Pb$_3$(SeO$_3$)$_2$I$_2$ (C2/c, #15); hybrid DFT (HSE06); calculated min. direct gap 3.67 eV; calculated band gap including spin-orbit coupling 3.15 eV
ZnGeAsP (110) (I2$_1$2$_1$2$_1$, #24); HSE06, as a correction to r²SCAN+rVV10 (remark: about 0.4 eV less on a face of like energy); ionization energy I from DFT-HSE06 5.43 eV; electron affinity χ calculated with HSE06 3.76 eV